First-principles data

r2SCAN on HSE06 geometries run on 4H-SiC, silicon-site cadmium, 4H polytype, charge 0, spin 1, on the hexagonal site of Si, about Cs symmetry, nucleus: Si with 4 C at 1.85 to 1.89 Å, 1.85 Å from the atom with the most spin, mean of 2 alike finished: Voronoi spin population of the atom = 0.007 electrons